Computed values

We ran r2SCAN+rVV10 on La23EuCu23ZnBi32 (P1) and found that its compression modulus is 69 GPa.
When the (110) surface of Cu3ScO6 (Cmmm) is calculated with r2SCAN+U+rVV10 (remark: may be polar), the surface energy is 1.3 J m⁻².
When a (001) slab of cobalt scandium chromium oxide (CoScCrO₄) (P4₁22) is calculated with DFT (r2SCAN) (remark: may be polar), the surface energy is 1.4 J m⁻².
When MoO₄PbSb (P4₂/m) is calculated with r2SCAN+U+rVV10, the calculated min. direct gap is 1.58 eV.
We ran DFT (r2SCAN) on protactinium chromium carbide (PaCr₄C₄) (I4/m) and found that its formation enthalpy is -0.2 eV atom⁻¹.
We ran r2SCANh on Ag₁₆B₁₅BiO₃₂ (P1) and found that its calculated energy gap including spin-orbit interaction is 2.53 eV, its density ρ is 4.63 g cm⁻³ and its signed distance to the hull of all other phases (positive above) is 75 meV/atom.
We ran HSE06+D3 on CdGeHgS₄ (I4̄) and found that its net magnetization is 0.0 μ_B/atom.
When ottemannite Sn2S3 (Pnma) is calculated with r2SCAN+rVV10, the formation enthalpy is -0.5 eV atom⁻¹. As measured, it has a formation enthalpy of -263.59 kJ/mol (298 K).
We ran RPBE on a (101̄2) slab of tantalum vanadium oxide (Ta₂V₄O₉) (P3̄c1) and found that its DFT (RPBE) adsorption energy for H* is -0.89 eV.
We ran r2SCAN+rVV10 on S₅Se₄Ta₂₁ (C2/m) and found that its density ρ is 13.35 g cm⁻³, its signed distance to the hull of all other phases (positive above) is 53 meV/atom, its atomisation energy per atom is 7.25 eV atom⁻¹ and its N(EF) is 0.53 per eV per atom.
When CSeTa₂ (P3̄m1) is calculated with DFT (r2SCAN), the volume is 16 Å^3/atom.
When the (001) surface of Ni3(Se2O7)(SeO4)2 (C2/c) is calculated with HSE06, as a correction to r2SCAN+U+rVV10, the ionization potential from the HSE06 hybrid functional is 7.83 eV and the electron affinity χ of the lowest-energy surface calculated with HSE06 is 3.62 eV.
We ran DFT (r2SCAN) on LiY2CuSe4 (Pmn21) and found that its modulus of rigidity is 26 GPa and its elastic modulus is 68 GPa.
We ran r2SCAN+rVV10 on BiCu6Mg4SbO12 (P-31m) and found that its formation enthalpy is -1.6 eV atom⁻¹.
When aluminum oxide (Al₂₃O₇) (P3m1) is calculated with DFT-PBEsol, the formation enthalpy is -1.1 eV atom⁻¹.
When cesium thorium antimonide (Cs₂Th₅Sb₆) (R3̄m) is calculated with r2SCAN+rVV10, the volume is 39 Å^3/atom.